DFT results

Crystal, Symmetry, Method, Formation energy [eV/atom]
Fe8Ge, No. 139, r2SCAN, 0.04